Computed values

formula, space group, system, theory, result
KTlH₂O₂, No. 38, at a pressure of 6 GPa, GGA-PBE, a-axis length 3.807 Å; unit cell dimension b 4.028 Å; unit-cell edge length c 10.55 Å; calculated density 5.698 g/cm^3; average distance from each atom to its closest neighbor 1.484 Å; average Tl-site bond length (10 nearest neighbors) 2.808 Å
GeHf₅N₈, No. 6, -, GGA-PBE, average volume per atom 15.6 Å³/atom